Calculated properties

With r2SCAN, we obtain for a bromine substitutional on tellurium (Br_{Te}) (site 1 of 2) in Y6PtTe3S2 (C2/m) (1 in 12) an a of 7.193 Å, a cell length b of 12.44 Å, a c of 7.415 Å, a ⟨dNN⟩ (dopant site, 6-fold coordination) of 3.165 Å and a relative variation of the volume per atom of -0.230 %.
With PBEsol, we obtain for Al4Zr2C5 (R-3m) an a of 3.331 Å and a c of 40.83 Å.